Calculated properties

a mean-field microkinetic model on r²SCAN+rVV10//rev-vdW-DF2 (worse than guessing on published processes) run on thermal ALD of CoSi on Co/Si-terminated CoSi(100) from Co(acac)3, then Si3H8, doses: 10 Pa for 2 s then 100 Pa for 10 s, with 5 s purges, acac: acetylacetonate (remark: this model missed its lab check; the model has no sink for the precursor's carbon, so any that stays limits growth; the slab's lower magnetic state isn't used; no growth of CoSi, with solid SiC favoured; that may be false, as this functional puts deposition too far uphill) finished: net Co growth per cycle (400 °C) = 0.00 atoms/nm², net Si growth per cycle (400 °C) = 0.00 atoms/nm²
HSE06 hybrid DFT run on C-type yttrium(III) oxide, N_O-Ge_Y pair, charge +3, spin 1/2, on the Y site with 6 O at a mean 2.28 Å, about C1 symmetry, nucleus: O with 1 Ge at 1.94 Å and 3 Y at 2.34 to 2.40 Å, 2.87 Å from the atom with the most spin finished: principal ¹⁷O hyperfine value (smallest in size) = -3.94 MHz, principal ¹⁷O hyperfine value (middle in size) = -4.06 MHz, principal ¹⁷O hyperfine value (largest in size) = -14.2 MHz, core-polarization part of the isotropic ¹⁷O hyperfine coupling = 2.53 MHz
r2SCAN meta-GGA run on a-In-Zn-O (cation ratio In:Zn = 1:1), In atom (bonded to 5 O; 2.62 Å from the defect) at an O vacancy (charge 0; the missing O was bonded to 2 In and 2 Zn; nearest metals In at 1.4 Å, Zn at 1.7 Å, In at 2.6 Å, Zn at 2.7 Å and Zn at 3.0 Å) (remark: such values missed their lab check, which had only other elements; a learned potential made the glass; it may ionize in a larger cell) finished: quadrupole coupling C_Q of ¹¹⁵In = -159 MHz, field-gradient asymmetry η = 0.64
r²SCAN + one-dimensional multiphonon theory with HSE06 coupling run on monoclinic HfO2 [P21/c], C on O's site next to La on Hf's site, on the O site with 4 Hf neighbours at a mean 2.20 Å, net spin 1 μB at charge 0 and 0 μB at charge -1 (remark: the host also self-traps holes; other routes probably dominate; such values missed their lab check badly, and real capture can be far faster) finished: direct multiphonon capture cross-section at 300 K (hole capture at charge -1) = 1.2e-19 cm²
HSE06 (partly with r²SCAN force constants) + T-matrix and Boltzmann transport run on cubic indium sesquioxide, Pᵢ, charge state +5, free-carrier scattering neglected, defect concentration 1 × 10²⁰ cm⁻³ (remark: the same calculation in r2SCAN missed its lab check on dopants that give free carriers; the defect's scattering is probably a little low; rough, as an atom is too loosely held to be harmonic) finished: mean phonon-defect scattering rate (0.5 THz) = 2.1 ns⁻¹, mean phonon-defect scattering rate (1 THz) = 100 ns⁻¹, mean phonon-defect scattering rate (1.5 THz) = 220 ns⁻¹, mean phonon-defect scattering rate (2 THz) = 230 ns⁻¹, mean phonon-defect scattering rate (3 THz) = 230 ns⁻¹, mean phonon-defect scattering rate (4 THz) = 220 ns⁻¹
HSE06 + transition-state theory with r²SCAN prefactors run on a-In-W-O (In:W = 14:1) containing an H_i defect, simulation cell of 156 atoms, sample ID 4 (remark: a learned potential made the glass; the activation energy is too high, to judge by measurements on In-Ga-Zn oxides) finished: activation energy of the defect's diffusivity (charge +1, 100 to 400 °C) = 1.00 eV, log10 of the diffusivity's Arrhenius prefactor in cm²/s (charge +1, 100 to 400 °C) = -2.4
DFT (PBEsol) run on Hf₀.₅Zr₀.₅O₂ (polar orthorhombic Pca2₁) doped with Sc on 12.5% of the cation sublattice and charge-balanced by vacancies on 3.12% of O sites, (111)-oriented film at +2% epitaxial strain, biaxial, one Hf₁₄Zr₁₄Sc₄O₆₂ special quasirandom structure, uniform switching through the Pbcm phase, oxygen ions passing through the cation planes (remark: the same calculation in r2SCAN+rVV10 missed its lab check; the polar phase is strongly distorted; real films switch at far lower fields) finished: intrinsic coercive field from the path's steepest slope (forward) = 21.7 MV/cm, intrinsic coercive field from the path's steepest slope (backward) = 14.4 MV/cm
r²SCAN on HSE06 geometries run on α-aluminium oxide, N_O-Ca_Al pair, charge -1, spin 1/2, about C1 symmetry, nucleus: Al with 1 N at 1.86 Å and 5 O at 1.87 to 2.01 Å, 1.86 Å from the atom with the most spin finished: quadrupole coupling eQVzz/h of ²⁷Al = -9.28 MHz, net spin on the atom (in its Voronoi cell) = -0.002 electrons
r²SCAN+rVV10 run on Pb-doped rutile TiO₂ with 1 Pb replacing Ti and 2 interstitial H per 16 formula units, space group P1, fully optimized lattice, most stable atomic arrangement found (remark: not checked against measurements; the rutile cell can't hold a distortion that may lower it) finished: mean bond length of Ti = 1.948 Å, shortest bond of Ti = 1.810 Å, effective coordination number of Ti = 5.6, largest displacement of Ti from its ideal site = 0.29 Å, mean bond length of Pb = 2.327 Å, shortest bond of Pb = 2.280 Å
transition-state theory on r²SCAN+rVV10 run on amorphous-phase AlOF, ligand transfer F* + NbCl5 → Cl* + NbFCl4, which hands Cl to a top Al atom (originally bonded to 4 F and 2 O), cell area 1.39 nm² (remark: this method missed its lab check on barriers; a higher saddle may lie on the way; a lower path may exist; one site of one small amorphous model; the barrier may be largely the molecule's release from another site; the products lie above the transition state; the starting site has a lower form) finished: log10 of the rate of crossing the barrier in s⁻¹ (from the gas at 1 Torr, per free site, 350 °C) = 1.2, log10 of the rate constant of crossing the barrier in s⁻¹ (from the adsorbed state, 150 °C) = -3.6, log10 of the rate constant of crossing the barrier in s⁻¹ (from the adsorbed state, 250 °C) = -0.5, log10 of the rate constant of crossing the barrier in s⁻¹ (from the adsorbed state, 350 °C) = 1.5
HISS run on V_O–Cl complex near the a-HfO₂/1L-WSe₂ interface, 2.0 Å deep in a-HfO₂, measured from interface 1 (remark: one site in one model; the defect moves or rebonds away from this site; includes a wider rearrangement of the stack; a lower structure may be missing; not checked against measurements) finished: binding energy (positive if bound) relative to a free Cl atom (Fermi level at the VBM of monolayer WSe2) = 3.19 eV, binding energy (positive if bound) relative to a free Cl atom (Fermi level at mid-gap of monolayer WSe2) = 4.10 eV, binding energy (positive if bound) relative to a free Cl atom (Fermi level at the CBM of monolayer WSe2) = 5.01 eV
r²SCAN+rVV10 run on (110)-oriented rutile SnO₂ with a bare surface, reaction Sn(SCH3)2* + CH3SH(g) → Sn(SCH3)3* + H* (on O) at a top Sn atom (originally bonded to 5 O), cell area 1.29 nm² (remark: not checked against measurements; a state may be metastable; sensitive to the slab's thickness) finished: reaction energy of the ligand's uptake = -0.82 eV
RPBE//rev-vdW-DF2 run on Rh(cyclo[C(CHCH₃)CHCHCHCH])(chd) at Rh(100), chd: 1,3-cyclohexadiene (remark: the same calculation in rev-vdW-DF2 missed its lab check; a bond is so stretched that an adsorbate may be little more than its pieces; an adsorbate's ring lies on the surface, and has nearly left its metal) finished: formation energy (against Rh(s), CH4(g) and H2(g)) = 14.20 eV
r²SCAN+rVV10 run on 4H-SiC(000-1), with one H on each top C atom, etch step (*Si)CH3 + H(g) → *Si• + CH4(g) (H• breaking the last C-Si back bond, from the C side; once the site has reacted with 2 H2), 0.98 nm² cell (remark: not checked against measurements; on the hexagonally stacked one of this polytype's two terraces) finished: adsorption energy before reaction (negative if bound) = -0.08 eV
optB88-vdW on rev-vdW-DF2 geometries run on bare β-Ga2O3(010), ordered monolayer of the thiol C6H6S (R-SH → RS* + H*, R = phenyl, H* on a surface anion), 4.37 molecules per nm², 3 per cell (remark: this kind of calculation missed its lab check; such changes were mostly too negative) finished: change in work function on coating (the step in the vacuum level, with no band bending) = -1.26 eV
ωB97M-V/SMD//B3LYP-D4 run on wet-etch step in which aqueous OH⁻ breaks the Ge-Si bond of the SiGe cluster model GeH₂(SiH₃)-SiH₃, 6 extra explicit H2O, [etchant] = 1 M, direct route, no adduct (remark: this method missed its lab check; ωB97M-V's barriers for Ge and SiGe are far above those from measured etch rates) finished: Gibbs energy barrier at 25 °C (largest rise from the reactants or any minimum reached first) = 121.0 kJ/mol, log10 of the Eyring rate per bond in s⁻¹ (25 °C, 1 mol/L of etchant) = -8.4, log10 of the second-order Eyring rate constant per bond in L mol⁻¹ s⁻¹ (25 °C, dilute limit) = -8.4
ωB97M-V/C-PCM//B3LYP-D4 run on the aqueous cleavage of the Si-O bond of SiF3-OSiF3 (a cluster model of SiO2) by HF with H3O⁺, 3 further explicit waters, etchant at 1 mol/L, its parts already together, associative path (remark: this method missed its lab check) finished: Gibbs energy of the product complex relative to the separated reactants (25 °C) = 46.3 kJ/mol
r²SCAN+rVV10 run on originally adsorbate-free Si(111) in the (2×2) adatom/rest-atom reconstruction, with 10.4 Br nm⁻² added by adsorption, removal of one surface atom as SiBr2(g), cell area 1.53 nm² (remark: not checked against measurements; a rebuilt layer, which a real surface needn't reach; an upper bound) finished: removal energy (at the easiest site found, with any ligands taken from the surface) = 1.86 eV
r2SCAN meta-GGA run on amorphous In-Ga-Zn oxide (In:Ga:Zn = 4:1:1), O atom (bonded to 1 In, 1 Ga and 2 Zn; 2.78 Å from the defect) at interstitial H (charge -1; as H on metal; nearest metals Zn at 1.6 Å, In at 1.9 Å, Ga at 2.8 Å, In at 2.9 Å and Ga at 3.0 Å) (remark: such values missed their lab check; a learned potential made the glass; usually not the lowest form at this charge; includes a lasting rearrangement of the glass) finished: quadrupole coupling C_Q of ¹⁷O = 2.52 MHz, field-gradient asymmetry η = 0.45
HSE06 on r²SCAN geometries run on amorphous In-Ga-Zn oxide (In:Ga:Zn = 10:1:1), O atom (bonded to 3 In at 2.07 to 2.13 Å), defect-free, quenched sample 7 (remark: such values missed their lab check; a learned potential made the glass) finished: quadrupole coupling C_Q of ¹⁷O = 3.47 MHz
dielectric-dependent r²SCAN hybrid on r²SCAN geometries run on hexagonal aluminium nitride (AlN) [P6₃mc], H_i at the core of the mixed threading dislocation with b = 1/3⟨11-23⟩, 1/3⟨11-23⟩(11̄00) slip system, dislocation line along [0001], lowest-energy core configuration found, 1 defect per 10.0 Å of dislocation length (remark: the same calculation in r2SCAN missed its lab check in Si; may not be converged with the cell's size) finished: binding energy to the dislocation (positive if they attract, charge +1) = 2.27 eV
B2GP-PLYP-D3(BJ)//ωB97X-D3(BJ) run on gaseous HfH4, name: hafnium tetrahydride (remark: this method's mean absolute error is over its lab check's limit) finished: adiabatic electron affinity = 0.39 eV
RPBE//rev-vdW-DF2 run on surface reaction Si₃H₈(ads) + Br(ads) → SiH₃SiH₂SiH₂(ads) + HBr(ads) on Si-terminated hexagonal MoSi₂(101̄1) (remark: the surface itself rearranges) finished: activation barrier from the separately adsorbed reactants = 1.88 eV
PBE0-D3(BJ)//ωB97X-D3(BJ) run on gas-phase protolysis of the aluminum complex Al(CH₃CH(CH₃)O)(CH₃)₂ by PH₃ to give Al(CH₃)₂(PH₂) + CH₃CH(CH₃)OH finished: reaction enthalpy at 298 K = 84.2 kJ/mol